## LaPd3Si (1 1 0) surface (P4mm)
r2SCAN results
surface formation energy: 1.31 J/m²

## Mg5Tc2N8 (Pm), compare: mixture
LDA results
computed LDA band gap: 1.90 eV

## Sr2Ca3V3O13 (P1)
r2SCAN+rVV10 results
V/N: 13.9 A^3/atom

## YNiSn3 (I4/mmm), (110) surface, no spin
r2SCAN results
surface formation energy: 0.87 J/m²

## Lu3TaV7SiO24 (P1)
HSE06 results
V/N: 11.5 A^3/atom

## CsNb3O8 (Cmcm)
r2SCAN results
shear modulus: 16 GPa
Young's modulus of elasticity: 45 GPa

## AsF5 (P63/mmc), scheme: MBD, parts: molecules
the tool for HSE06 with many-body dispersion results
lattice energy (HSE06, no dispersion correction): 2.8 kJ mol⁻¹

## MgGeSb2 (I-42d)
HSEsol results
computed minimum direct energy gap: 1.04 eV
ρ: 4.63 g/cc
formation energy ΔEcp relative to the most competing phases: 89 meV atom⁻¹

## VCr4 (I4/m)
r2SCAN results
ρ: 6.65 g/cc
formation energy ΔEcp relative to the most competing phases: 22 meV atom⁻¹
cohesive energy (E_coh): 3.70 eV per atom
density of states at the Fermi energy: 0.50 per eV per atom

## MgAs2O5 (P-1)
r2SCAN results
shear modulus: 24 GPa
Young's modulus of elasticity: 60 GPa

## BaRh2Se4 (P21/m)
HSE06 results
computed bandgap energy: 1.74 eV

## Cu2W4O13 (Cc)
r2SCAN results
magnetization M: 0.00 Bohr magnetons per atom